Compound  Space group  Case  Theory  Remark  Result
Al₃As₂Sb  #119  -  PET-OMat-S+D3(BJ) (machine-learned potential)  -  minimum optical phonon frequency ω_min at the Γ point (imaginary modes negative) 66.96 1/cm; Tr(κL)/3 at 300 K 33.02 W/m·K; lattice thermal conductivity κ⊥ (normal to c) at 300 K 37.61 W/m·K; average lattice thermal conductivity of the isotopically pure crystal at 300 K 33.40 W/m·K
Cd2SnGeAs4  I-42m  -  PBEsol  -  electronic DOS in a window of about ±0.4 eV centered on the Fermi energy 0.168 states/eV per atom; arithmetic mean of the Voigt and Reuss shear moduli 23.30 GPa; polycrystalline Young's modulus (Hill) 61.56 GPa; elastic tensor component C11 76.20 GPa; elastic tensor component C12 46.40 GPa; elastic tensor component C13 47.01 GPa
Ag₂HfIn  #10  -  PBEsol  -  incompressibility 96 GPa
O₃Sr  #41  +3% shear deformation between [100] and [010]  r²SCAN+D4  -  calculated bandgap energy 2.9 eV
ordered Ba₀.₅Sr₀.₅AlGaO₄  #147  -  r²SCAN+SOC  -  calculated bandgap energy 4.3 eV
ordered Sn₂.₅Ge₀.₅Si₂C  #8  +1% isotropic strain within the (001) plane  r²SCAN  -  longest Ge–X distance (X = first-shell neighbor) 2.172 Å; (001) out-of-plane strain -0.406 %
HRbS  #11  -  PBEsol  -  εs 7
Fe₄PdTi  #216  -  MS1  doubtful  mean atomic volume 13 Å^3/atom